crystal & space group & case & functional & static dielectric constant \\
\hline
CdBeSSe & Pmn2₁, no. 31 & +2.4% biaxial strain in the (001) plane, other dimensions held & DFT (PBEsol) & 9.8 \\